Calculated properties

Calculations on a stack of MoS2, WS2 and WS2 (bottom to top) in AbA BaB AcA stacking (sites lettered from the bottom, anions in capitals, strained to a common lattice) with HSE06 on r2SCAN+rVV10 geometries (remark: not checked against measurements) yield a share of the conduction band minimum on layer 2 from the bottom of 0.00 % and a share of the conduction band minimum on layer 3 from the bottom of 0.00 %.
With rev-vdW-DF2 with spin-orbit coupling, we obtain for a MoSe2/WSe2/WSe2 van der Waals heterostructure (bottom/middle/top) in the AbA/CaC/AbA configuration (registry given bottom first, anions in caps, strained to a shared lattice constant a) (remark: not checked against measurements) a share of the conduction band minimum on layer 2 from the bottom of 47 % and a share of the conduction band minimum on layer 3 from the bottom of 15 %.
With rev-vdW-DF2 with spin-orbit coupling, we obtain for a 3-layer stack of BN in Ab Ba Ab stacking (sites lettered from the bottom, anions in capitals) (remark: not checked against measurements) a share of the conduction band minimum on layer 2 from the bottom of 54 % and a share of the conduction band minimum on layer 3 from the bottom of 23 %.
With r2SCAN+rVV10, we obtain for a stack of α-In2Se3 (fourfold side down), α-In2Se3 (fourfold side down) and α-In2Se3 (fourfold side up) (bottom to top) in AbBcA CaAbC BaCcB stacking (sites lettered from the bottom, anions in capitals) (remark: not checked against measurements; rough, as the gap is nearly or fully closed) a share of the conduction band minimum on layer 2 from the bottom of 8 % and a share of the conduction band minimum on layer 3 from the bottom of 1 %.